Relaxed structures from a DFT study of interstitial O near the interface of amorphous HfO2 on amorphous InGaZn4O7

They can include metastable forms and reference structures, such as a clean host or a free molecule. Learned potentials proposed many of the starting structures, and made any amorphous part.

A periodic cell (Ga11Hf40In11O158Zn44, charge -1, net moment 1 μB), relaxed in HSE06:
264
Lattice="11 0 0 0 11 0 0 0 26.5684" pbc="T T T"
O 4.385 8.577 0.158
O 10.921 7.13 0.536
O 2.919 6.446 0.628
In 1.474 2.52 0.847
O 9.692 9.516 0.85
Zn 0.151 10.791 1.041
Zn 7.281 7.146 1.137
O 6.689 9.005 1.18
O 6.132 5.566 1.3
Zn 5.861 1.876 1.44
Zn 2.812 8.335 1.44
O 1.869 9.971 1.437
O 5.184 0.044 1.504
O 1.232 4.477 1.452
In 7.979 10.602 1.52
O 7.851 1.65 1.903
O 10.869 1.588 1.986
Zn 4.368 5.965 1.985
Zn 3.325 0.084 2.121
Zn 10.16 7.951 2.18
O 2.615 1.863 2.455
Ga 9.303 2.441 2.642
O 5.365 3.298 2.61
O 8.927 4.207 2.609
Zn 6.927 4.402 2.677
Zn 5.393 9.137 2.676
O 8.436 7.21 2.765
O 4.088 7.726 2.89
Zn 1.414 5.138 3.216
O 3.395 5.354 3.612
Zn 0.92 1.763 3.733
O 0.131 6.551 3.661
O 7.649 10.543 3.672
In 3.692 3.176 3.757
O 10.208 9.186 3.9
O 4.078 10.556 3.933
In 9.109 5.683 4.12
Zn 8.133 8.544 4.27
Zn 5.882 0.202 4.446
O 9.846 1.898 4.402
O 1.659 3.49 4.418
O 6.209 8.883 4.535
Zn 9.474 10.963 4.5
O 7.147 4.851 4.597
Ga 3.504 6.989 4.61
O 2.175 8.406 4.615
Ga 0.379 8.034 4.765
O 4.998 2.086 5.045
O 1.464 0.393 5.085
Ga 2.816 10.073 5.146
Zn 6.364 3.367 5.473
O 8.345 7.14 5.661
Zn 1.075 4.632 5.938
O 10.088 4.935 5.857
O 4.888 7.141 5.864
Zn 6.618 6.128 6.045
Zn 9.578 3.04 6.056
O 2.346 6.1 6.216
O 8.986 10.602 6.304
O 6.042 10.957 6.441
Ga 1.247 1.33 6.649
O 0.103 7.958 6.581
Zn 5.516 8.963 6.559
Zn 4.692 1.367 6.812
O 7.778 2.494 6.778
O 0.444 2.936 6.938
O 5.425 4.497 6.88
O 3.357 9.554 6.865
Ga 7.681 0.605 7.039
Zn 3.978 5.68 7.249
In 9.51 6.567 7.315
Zn 10.232 9.597 7.351
O 2.898 1.194 7.483
Zn 1.992 7.693 7.519
O 0.357 0.185 7.785
O 7.674 5.54 7.992
O 6.393 8.369 8.274
In 6.616 3.684 8.434
Ga 2.673 10.484 8.466
O 5.278 2.068 8.555
Zn 0.609 3.854 8.745
O 10.677 5.564 8.741
O 9.431 8.405 8.747
O 7.71 0.32 8.833
O 3.558 6.907 8.772
O 1.589 9.028 8.921
O 2.511 4.112 9.042
Zn 3.336 2.385 9.236
Zn 4.67 8.412 9.326
Ga 0.294 0.909 9.482
In 6.771 6.489 9.577
O 4.216 10.28 9.606
Zn 5.743 0.573 9.675
O 10.617 2.544 9.813
In 7.735 9.375 9.779
O 2.079 0.779 9.905
O 5.38 4.943 10.034
In 10.97 8.929 10.266
O 7.377 3.163 10.435
In 3.306 5.519 10.383
O 10.165 10.845 10.401
Zn 8.264 1.4 10.466
Ga 10.278 5.931 10.466
O 6.106 8.045 10.773
O 8.435 6.135 10.884
O 4.106 2.103 11.079
O 0.512 7.128 11.092
O 6.923 10.999 11.138
Zn 5.571 3.396 11.36
O 8.929 8.869 11.48
In 3.34 10.979 11.542
Zn 8.434 4.296 11.648
O 10.436 4.559 11.71
Zn 10.76 2.628 11.769
O 3.716 6.977 11.932
O 1.605 9.823 11.977
O 2.334 4.648 12.113
Zn 2.068 7.972 12.159
Zn 9.417 10.612 12.229
O 9.091 1.601 12.314
Zn 2.747 2.699 12.378
Ga 5.194 7.957 12.432
Zn 8.301 7.403 12.541
O 4.716 9.719 12.595
O 1.03 1.856 12.967
Zn 6.357 10.796 12.962
Zn 0.607 5.449 13.053
O 5.153 4.024 13.188
O 6.509 7.06 13.385
O 3.744 0.916 13.478
O 8.186 4.118 13.57
Zn 3.486 5.073 13.669
Zn 1.046 10.865 13.693
O 6.548 1.626 13.815
O 1.405 7.138 13.777
Ga 8.27 2.287 13.868
O 9.53 6.686 13.891
O 10.188 9.983 13.884
Zn 6.489 5.115 13.964
Zn 10.751 8.131 14.321
O 7.144 9.604 14.31
O 2.951 3.18 14.402
O 10.93 4.29 14.634
Zn 4.064 10.248 14.618
Hf 4.804 2.229 14.691
O 4.486 8.223 14.804
O 2.167 9.732 14.925
Hf 1.121 2.696 14.976
O 9.302 1.555 15.197
Hf 9.271 5.275 15.339
Hf 2.563 7.718 15.442
Hf 8.733 10.341 15.379
O 3.084 5.755 15.458
Hf 6.481 7.872 15.514
O 0.962 0.865 15.593
O 7.249 5.921 15.595
O 4.766 0.699 16.041
O 5.078 3.771 16.054
O 8.458 8.367 16.112
O 8.178 3.789 16.242
O 0.622 7.957 16.162
O 7.534 0.476 16.56
O 10.232 10.015 16.628
O 1.81 3.315 16.804
Hf 1.289 10.28 16.868
O 5.376 6.566 17.029
O 5.877 9.105 17.028
Hf 3.369 4.625 17.139
O 9.802 6.04 17.128
Hf 8.719 2.091 17.227
O 2.873 8.766 17.225
Hf 6.578 4.729 17.371
Hf 10.065 8.049 17.456
Hf 5.843 0.076 17.675
O 1.921 0.705 18.076
O 10.233 3.524 18.059
Hf 4.469 7.933 18.186
O 10.132 1.046 18.3
O 7.225 2.86 18.333
O 2.964 6.224 18.328
Hf 0.889 2.308 18.508
O 4.872 4.266 18.51
O 7.666 5.806 18.743
O 0.29 9.398 18.652
O 8.721 8.66 18.913
O 7.477 0.283 19.022
O 4.717 9.884 18.967
O 5.071 1.488 19.212
O 2.307 3.798 19.201
Hf 9.534 5.103 19.189
O 0.289 6.86 19.345
Hf 9.344 10.601 19.566
O 5.621 7.441 19.844
Hf 4.169 3.225 20.091
Hf 1.831 5.673 20.081
Hf 7.189 1.981 20.323
Hf 7.645 7.702 20.312
O 8.634 3.628 20.375
Hf 1.046 8.759 20.37
O 0.619 1.993 20.512
O 2.734 7.561 20.633
O 2.373 10.303 20.559
Hf 4.329 10.969 20.551
O 10.927 4.668 20.722
O 8.97 1.118 20.845
O 8.957 6.398 20.94
O 5.875 3.407 21.111
O 10.864 10.336 21.053
O 3.308 1.659 21.178
O 3.538 4.976 21.195
O 8.354 9.498 21.271
O 6.132 0.508 21.424
Hf 10.003 2.733 21.558
Hf 4.668 7.392 21.674
Hf 1.561 0.702 21.837
O 4.668 9.451 21.904
O 10.939 7.984 22.063
O 6.678 8.018 22.177
O 1.373 5.934 22.312
Hf 10.199 5.891 22.468
O 5.748 5.892 22.607
O 7.818 2.531 22.658
Hf 9.851 9.858 22.83
Hf 6.527 10.063 22.754
O 10.828 1.153 22.937
O 1.706 3.248 22.965
Hf 6.517 4.072 22.971
O 1.631 9.714 23.006
Hf 2.919 4.677 23.14
O 10.27 3.941 23.179
O 3.545 7.253 23.359
O 8.258 5.498 23.468
Hf 1.515 7.704 23.462
O 8.253 10.895 23.513
O 4.596 3.494 23.626
O 2.353 0.984 23.777
O 8.814 8.274 23.778
Hf 7.084 7.096 24.092
O 5.692 0.604 24.202
Hf 0.519 2.458 24.49
O 10.929 6.729 24.474
O 6.007 8.889 24.528
Hf 7.733 1.493 24.636
O 10.769 9.669 24.72
Hf 4.046 1.882 24.839
O 2.416 5.681 24.848
Zn 9.115 4.12 24.877
O 7.158 3.563 24.957
Hf 1.826 10.427 24.995
O 9.518 2.087 25.086
O 5.571 6.103 25.22
O 2.146 8.41 25.273
Hf 3.884 7.145 25.471
O 2.379 2.904 25.585
Hf 9.821 8.125 25.644
O 10.96 4.105 25.71
O 3.653 0.022 25.758
O 8.115 7.111 25.932
O 0.804 0.883 26.027
Hf 5.511 10.163 26.123
O 7.306 0.22 26.187
Zn 5.896 4.41 26.252
O 5.092 2.611 26.353
Hf 1.05 5.645 26.391

A periodic cell (Ga11Hf40In11O158Zn44, charge -2), relaxed in HSE06:
264
Lattice="11 0 0 0 11 0 0 0 26.5684" pbc="T T T"
O 4.362 8.573 0.229
O 10.911 7.15 0.526
O 2.924 6.429 0.641
O 9.68 9.552 0.836
In 1.469 2.505 0.872
Zn 0.187 10.77 1.068
Zn 7.264 7.251 1.16
O 6.147 5.651 1.258
O 6.601 9.09 1.346
O 5.171 0.242 1.445
Zn 5.838 2.037 1.428
O 1.19 4.466 1.461
Zn 2.843 8.309 1.544
O 1.891 9.952 1.528
In 7.964 10.689 1.514
O 7.834 1.782 1.775
O 10.847 1.583 1.983
Zn 4.354 5.863 2.021
Zn 3.373 0.074 2.155
Zn 10.17 7.993 2.178
O 2.612 1.843 2.474
O 5.25 3.502 2.513
Ga 9.283 2.468 2.629
O 8.903 4.238 2.649
Zn 6.92 4.471 2.634
O 8.443 7.278 2.763
O 4.074 7.629 2.959
Zn 5.463 8.963 2.98
Zn 1.366 5.104 3.238
O 3.319 5.314 3.647
O 7.759 10.688 3.621
Zn 0.908 1.744 3.734
O 0.135 6.569 3.66
In 3.677 3.167 3.78
O 10.265 9.23 3.894
O 4.199 10.469 3.915
In 9.122 5.732 4.117
Zn 8.196 8.716 4.259
Zn 5.997 0.246 4.429
O 9.861 1.947 4.382
O 1.628 3.454 4.433
Zn 9.533 0.018 4.492
O 7.037 5.036 4.53
Ga 3.404 6.92 4.677
O 2.171 8.405 4.659
O 6.304 8.662 4.721
Ga 0.37 8.04 4.794
O 5.094 2.127 4.952
O 1.548 0.395 5.069
Ga 2.89 10.059 5.138
Zn 6.531 6.737 5.357
Zn 6.32 3.583 5.52
O 8.472 7.197 5.614
O 10.052 4.904 5.849
Zn 1.033 4.578 5.959
O 4.725 6.993 5.97
Zn 9.565 3.02 6.068
O 2.267 6.03 6.27
O 9.04 10.645 6.298
O 6.073 0.036 6.413
Zn 5.522 9.031 6.545
Ga 1.298 1.319 6.642
O 0.086 7.92 6.599
Zn 4.749 1.522 6.783
O 7.782 2.514 6.781
O 3.481 9.62 6.844
Ga 7.709 0.627 7.031
O 0.426 2.89 6.955
O 5.201 4.152 7.005
Zn 4.016 5.609 7.248
In 9.444 6.495 7.317
Zn 10.231 9.565 7.334
O 2.949 1.222 7.465
Zn 1.887 7.509 7.608
O 0.435 0.125 7.763
O 7.725 5.412 8.111
O 6.396 8.364 8.258
Ga 2.709 10.454 8.426
In 6.615 3.622 8.462
O 5.313 1.97 8.633
O 10.716 5.567 8.732
O 9.443 8.37 8.743
O 7.762 0.279 8.821
Zn 0.595 3.818 8.762
O 3.543 6.828 8.8
O 1.633 8.969 8.896
O 2.474 4.036 9.128
Zn 3.375 2.344 9.233
Zn 4.659 8.349 9.27
Ga 0.321 0.868 9.455
Zn 5.776 0.442 9.643
In 6.761 6.432 9.572
O 4.22 10.211 9.611
O 10.599 2.484 9.8
In 7.756 9.317 9.758
O 2.103 0.725 9.878
O 5.372 4.899 10.088
In 0.007 8.89 10.242
In 3.307 5.463 10.408
O 10.213 10.796 10.394
Zn 8.264 1.364 10.455
O 7.374 3.116 10.479
Ga 10.279 5.907 10.457
O 6.098 7.992 10.748
O 8.445 6.118 10.901
O 4.078 2.074 11.119
O 0.523 7.096 11.099
O 6.95 10.935 11.129
Zn 5.569 3.335 11.378
O 8.941 8.834 11.474
In 3.354 10.953 11.532
Zn 8.434 4.275 11.64
O 10.438 4.522 11.694
Zn 10.753 2.588 11.751
O 3.723 6.907 11.999
O 1.629 9.787 11.981
O 2.305 4.633 12.141
Zn 2.083 7.936 12.175
Zn 9.425 10.574 12.205
O 9.094 1.558 12.309
Zn 2.72 2.692 12.373
Ga 5.205 7.923 12.4
Zn 8.311 7.375 12.537
O 4.721 9.679 12.586
Zn 6.354 10.769 12.948
O 1.02 1.827 12.965
Zn 0.591 5.433 13.051
O 5.152 4.001 13.205
O 6.512 7.051 13.388
O 3.747 0.868 13.5
O 8.191 4.096 13.569
Zn 3.492 5.079 13.659
Zn 1.058 10.838 13.682
O 6.545 1.605 13.797
Ga 8.268 2.263 13.85
O 1.399 7.124 13.796
O 9.543 6.657 13.886
O 10.192 9.966 13.877
Zn 6.495 5.1 13.952
Zn 10.746 8.116 14.324
O 7.131 9.598 14.314
O 2.948 3.155 14.396
O 10.927 4.268 14.638
Zn 4.067 10.221 14.624
Hf 4.799 2.21 14.682
O 4.478 8.216 14.841
O 2.162 9.715 14.937
Hf 1.119 2.675 14.967
O 9.3 1.542 15.187
Hf 9.27 5.254 15.338
Hf 8.732 10.332 15.36
O 3.084 5.739 15.46
Hf 2.557 7.702 15.46
Hf 6.477 7.858 15.512
O 0.957 0.847 15.59
O 7.246 5.903 15.589
O 4.774 0.695 16.051
O 5.065 3.748 16.064
O 8.469 8.345 16.07
O 8.176 3.773 16.242
O 0.618 7.962 16.175
O 7.542 0.464 16.555
O 10.216 10.013 16.629
O 1.807 3.297 16.797
Hf 1.274 10.27 16.865
O 5.385 6.561 17.033
O 5.888 9.098 17.03
Hf 3.369 4.605 17.135
O 9.803 6.031 17.124
Hf 8.72 2.077 17.223
O 2.862 8.762 17.245
Hf 6.577 4.716 17.368
Hf 10.041 8.041 17.447
Hf 5.854 0.069 17.67
O 1.913 0.695 18.073
O 10.235 3.525 18.057
Hf 4.473 7.931 18.186
O 10.142 1.053 18.293
O 7.226 2.84 18.331
O 2.965 6.219 18.312
Hf 0.889 2.305 18.504
O 4.874 4.269 18.515
O 7.664 5.773 18.732
O 0.233 9.406 18.673
O 8.654 8.651 18.842
O 7.486 0.276 19.023
O 4.718 9.884 18.958
O 5.067 1.496 19.203
O 2.311 3.804 19.19
Hf 9.528 5.095 19.186
O 0.297 6.876 19.347
Hf 9.358 10.575 19.55
O 5.63 7.471 19.851
Hf 4.173 3.241 20.099
Hf 1.837 5.685 20.066
Hf 7.193 1.972 20.323
Hf 7.659 7.739 20.326
O 8.632 3.621 20.369
Hf 1.05 8.768 20.372
O 0.626 2.012 20.512
O 2.369 10.318 20.52
Hf 4.31 10.99 20.518
O 2.753 7.577 20.604
O 10.926 4.678 20.717
O 8.976 1.105 20.842
O 8.951 6.404 20.941
O 5.881 3.409 21.117
O 10.906 10.375 21.062
O 3.298 1.672 21.172
O 3.539 4.99 21.184
O 8.515 9.43 21.188
O 6.113 0.506 21.411
Hf 10.004 2.736 21.553
Hf 4.67 7.446 21.671
Hf 1.553 0.699 21.827
O 4.582 9.499 21.932
O 10.952 8.014 22.063
O 6.662 8.154 22.193
O 1.368 5.969 22.298
O 5.809 5.949 22.544
Hf 10.202 5.91 22.467
O 7.815 2.546 22.659
Hf 9.806 9.878 22.794
O 10.825 1.182 22.931
Hf 6.332 10.169 22.889
O 1.716 3.316 23.006
Hf 6.526 4.108 22.968
O 1.697 9.728 22.992
Hf 2.93 4.746 23.141
O 10.258 3.959 23.166
O 3.538 7.22 23.344
O 8.255 5.536 23.497
Hf 1.509 7.726 23.471
O 8.179 10.895 23.46
O 4.597 3.551 23.621
O 2.324 1.034 23.774
O 8.819 8.29 23.766
Hf 7.074 7.163 24.068
O 5.656 0.69 24.183
Hf 0.528 2.48 24.49
O 10.92 6.751 24.467
Hf 7.745 1.507 24.635
O 5.899 8.906 24.58
O 10.786 9.674 24.677
Hf 4.022 1.944 24.847
Zn 9.117 4.142 24.869
O 2.401 5.717 24.862
O 7.173 3.576 24.95
Hf 1.831 10.451 24.97
O 9.525 2.083 25.076
O 5.562 6.126 25.163
O 2.174 8.441 25.267
Hf 3.881 7.172 25.493
O 2.357 2.926 25.617
Hf 9.815 8.165 25.639
O 3.645 0.048 25.74
O 10.943 4.129 25.699
O 8.065 7.239 25.939
O 0.81 0.877 26.04
O 7.308 0.16 26.135
Zn 5.916 4.483 26.227
O 5.078 2.71 26.313
Hf 5.46 10.176 26.269
Hf 1.044 5.653 26.41

A periodic cell (Ga11Hf40In11O158Zn44, charge -2), relaxed in HSE06:
264
Lattice="11 0 0 0 11 0 0 0 26.5684" pbc="T T T"
O 4.407 8.592 0.053
O 2.942 6.424 0.575
O 10.923 7.16 0.563
In 1.414 2.592 0.842
O 9.679 9.542 0.829
Zn 0.104 10.843 1.04
Zn 7.278 7.176 1.136
O 6.689 9.038 1.127
O 1.898 10.036 1.119
O 6.139 5.592 1.285
Zn 2.807 8.371 1.29
O 5.179 0.065 1.458
Zn 5.798 1.917 1.47
O 1.228 4.547 1.461
In 7.976 10.646 1.525
O 7.768 1.71 1.911
Zn 4.33 5.881 1.947
Zn 3.298 0.136 2.041
O 10.806 1.624 1.961
Zn 10.156 8.036 2.234
O 2.547 1.888 2.433
O 5.221 3.406 2.535
O 8.87 4.232 2.628
Zn 5.372 9.178 2.61
Ga 9.238 2.458 2.667
Zn 6.867 4.401 2.692
O 4.069 7.755 2.715
O 8.411 7.28 2.783
Zn 1.405 5.189 3.249
O 7.82 10.481 3.617
Zn 0.865 1.782 3.732
O 3.376 5.433 3.656
O 0.099 6.548 3.706
In 3.628 3.187 3.788
O 10.533 9.28 3.783
O 3.999 10.655 3.847
In 9.049 5.724 4.126
Zn 7.791 8.523 4.252
O 9.829 1.899 4.387
O 1.601 3.518 4.409
Zn 5.939 10.934 4.446
Ga 3.707 7.143 4.457
O 5.92 8.893 4.526
Zn 9.57 10.875 4.459
O 7.073 4.859 4.6
O 2.274 8.373 4.702
Ga 0.455 8.032 4.772
O 1.445 0.418 5.088
O 4.907 2.154 5.069
Ga 2.83 10.122 5.125
Zn 6.294 3.377 5.508
O 8.239 7.17 5.655
O 9.971 4.921 5.862
Zn 9.511 3.011 6.032
Zn 0.945 4.569 5.962
O 4.755 7.009 5.957
Zn 6.546 6.109 6.084
O 9.078 10.706 6.302
O 6.088 10.99 6.414
Zn 5.454 8.922 6.503
O 2.098 5.92 6.576
O 0.019 7.953 6.555
Ga 1.226 1.326 6.661
Zn 4.658 1.306 6.783
O 7.744 2.511 6.8
O 3.485 9.752 6.826
Ga 7.704 0.621 7.022
O 0.341 2.883 6.962
O 5.411 4.499 6.951
Zn 3.88 5.627 7.235
In 9.451 6.564 7.291
Zn 10.218 9.594 7.341
O 2.866 1.263 7.511
Zn 1.753 7.413 7.737
O 0.451 0.105 7.821
O 7.674 5.523 8.022
O 6.365 8.35 8.256
Ga 2.645 10.46 8.428
In 6.608 3.646 8.452
O 5.274 2.024 8.555
Zn 0.591 3.861 8.74
O 10.686 5.604 8.734
O 9.426 8.405 8.749
O 7.727 0.291 8.819
O 3.568 6.849 8.867
O 1.605 8.945 8.914
Zn 3.343 2.346 9.236
O 2.465 4.043 9.156
Zn 4.639 8.394 9.288
Ga 0.308 0.898 9.49
Zn 5.746 0.517 9.633
In 6.725 6.46 9.576
O 4.198 10.252 9.599
O 10.603 2.523 9.81
In 7.721 9.341 9.76
O 2.079 0.723 9.925
O 5.387 4.894 10.092
In 10.974 8.922 10.269
O 7.384 3.125 10.446
In 3.319 5.461 10.424
O 10.178 10.833 10.413
Zn 8.27 1.365 10.453
Ga 10.258 5.927 10.463
O 6.083 8.02 10.768
O 8.416 6.122 10.888
O 4.1 2.071 11.102
O 0.494 7.119 11.112
O 6.916 10.971 11.123
Zn 5.582 3.336 11.38
O 8.915 8.856 11.478
In 3.349 10.952 11.535
Zn 8.423 4.28 11.643
O 10.422 4.546 11.702
Zn 10.755 2.614 11.762
O 1.616 9.781 11.984
O 2.302 4.624 12.141
O 3.726 6.887 12.059
Zn 2.076 7.93 12.17
Zn 9.403 10.592 12.228
O 9.088 1.579 12.318
Zn 2.739 2.686 12.377
Ga 5.198 7.931 12.428
Zn 8.3 7.386 12.537
O 4.713 9.689 12.599
Zn 6.354 10.778 12.95
O 1.024 1.838 12.968
Zn 0.597 5.433 13.05
O 5.157 4.005 13.202
O 6.513 7.055 13.4
O 3.748 0.888 13.494
O 8.187 4.105 13.574
Zn 3.502 5.108 13.64
Zn 1.052 10.847 13.685
O 6.547 1.611 13.806
O 1.394 7.124 13.796
Ga 8.27 2.272 13.866
O 9.527 6.676 13.896
O 10.188 9.974 13.886
Zn 6.492 5.105 13.968
Zn 10.748 8.123 14.325
O 7.145 9.603 14.315
O 2.958 3.171 14.403
O 10.93 4.276 14.637
Zn 4.066 10.236 14.627
Hf 4.804 2.223 14.687
O 4.488 8.229 14.845
O 2.164 9.722 14.93
Hf 1.129 2.687 14.97
O 9.301 1.548 15.203
Hf 9.274 5.262 15.339
Hf 8.735 10.338 15.38
O 3.1 5.75 15.454
Hf 2.562 7.708 15.452
Hf 6.486 7.868 15.521
O 0.965 0.86 15.596
O 7.254 5.913 15.599
O 4.771 0.704 16.055
O 5.091 3.763 16.063
O 8.462 8.363 16.117
O 0.625 7.955 16.174
O 8.183 3.782 16.251
O 7.534 0.477 16.558
O 10.234 10.011 16.632
O 1.817 3.307 16.799
Hf 1.291 10.277 16.868
O 5.393 6.571 17.035
O 5.891 9.108 17.041
Hf 3.379 4.613 17.126
O 9.807 6.036 17.125
Hf 8.719 2.083 17.24
O 2.871 8.769 17.235
Hf 6.587 4.734 17.379
Hf 10.069 8.047 17.462
Hf 5.849 0.081 17.68
O 1.935 0.696 18.078
O 10.245 3.52 18.062
Hf 4.475 7.941 18.184
O 10.149 1.044 18.296
O 7.239 2.881 18.35
O 2.966 6.219 18.306
Hf 0.902 2.3 18.506
O 4.881 4.276 18.512
O 0.293 9.405 18.661
O 7.681 5.825 18.752
O 8.727 8.677 18.913
O 7.502 0.315 19.016
O 4.72 9.889 18.971
O 5.07 1.493 19.208
O 2.322 3.794 19.19
Hf 9.555 5.107 19.185
O 0.294 6.863 19.331
Hf 9.359 10.61 19.578
O 5.631 7.443 19.832
Hf 4.179 3.223 20.087
Hf 1.845 5.678 20.061
Hf 7.213 2.003 20.34
Hf 7.659 7.693 20.295
O 8.66 3.647 20.383
Hf 1.063 8.768 20.371
O 0.65 1.985 20.51
O 2.757 7.566 20.603
O 2.391 10.303 20.595
Hf 4.346 10.976 20.56
O 10.957 4.669 20.706
O 8.998 1.141 20.84
O 8.987 6.41 20.932
O 5.883 3.426 21.101
O 10.884 10.343 21.063
O 3.333 1.661 21.206
O 3.533 4.969 21.186
O 8.363 9.518 21.272
O 6.156 0.52 21.411
Hf 10.046 2.75 21.55
Hf 4.685 7.406 21.664
Hf 1.583 0.707 21.877
O 4.71 9.457 21.895
O 10.962 7.998 22.065
O 6.71 8.009 22.152
O 1.385 5.949 22.3
Hf 10.213 5.91 22.471
O 7.809 2.547 22.639
O 5.75 5.903 22.584
Hf 6.594 10.057 22.715
O 10.827 1.163 22.93
O 1.698 3.217 22.926
Hf 9.896 9.875 22.856
Hf 6.517 4.091 22.968
Hf 2.897 4.656 23.119
O 1.63 9.73 23.062
O 10.286 3.963 23.172
O 3.562 7.306 23.351
O 8.273 5.514 23.451
Hf 1.528 7.716 23.477
O 8.289 10.919 23.5
O 4.594 3.508 23.608
O 2.321 0.989 23.832
O 8.843 8.291 23.777
Hf 7.118 7.114 24.087
O 5.723 0.629 24.191
Hf 0.529 2.45 24.493
O 10.931 6.738 24.482
O 6.082 8.92 24.487
Hf 7.736 1.509 24.621
Hf 4.049 1.903 24.838
O 2.406 5.694 24.799
O 10.77 9.699 24.754
O 7.176 3.585 24.943
Zn 9.135 4.132 24.872
O 9.525 2.113 25.068
Hf 1.84 10.426 25.109
O 5.603 6.102 25.188
O 2.122 8.375 25.304
Hf 3.907 7.121 25.432
O 2.391 2.935 25.582
O 3.698 0.048 25.735
O 10.98 4.114 25.72
Hf 9.827 8.152 25.675
O 8.126 7.121 25.93
O 0.785 0.937 26.03
Hf 5.557 10.188 26.08
O 7.35 0.239 26.171
O 5.111 2.631 26.331
Zn 5.932 4.421 26.257
Hf 1.051 5.687 26.379
